DFT results

compound, system, theory, mean bond length from Pb to the ligand's phosphoryl O [Å], mean bond length from Pb to water [Å], number of hydrogen bonds donated to the outer waters, number of hydrogen bonds accepted from the outer waters
aqueous [Pb(HPO4)(H2O)5], "pentagonal pyramidal, singlet, ligand bound by 1 phosphoryl O, protonated at phosphoryl O; ligand, in any protonation state: phosphate", B3LYP-D4/C-PCM with 12 explicit outer waters, 2.337, 2.729, 7, 9